DFT results

V_Si near the interface of SiO2 on the 4H polytype of SiC, (1-100) face, 1.1 Å from interface 2 inside the 4H-SiC, coordinated by 3 C and 1 O; HSE (remark: one site in one model; the defect moves or rebonds away from this site; includes a wider rearrangement of the stack; its rebonding leaves an atom further out short of a bond; a broken-symmetry spin state; this method missed its lab check); (0/-2) charge transition level above the VBM of 4H-SiC: 2.40 eV; thermodynamic charge-transition level ε(0/-2) below the conduction-band minimum of 4H-SiC: 0.73 eV; thermodynamic transition level ε(0/-2) relative to the valence band maximum of amorphous SiO2: 4.90 eV; (0/-2) charge transition level below the CBM of amorphous SiO2: 2.57 eV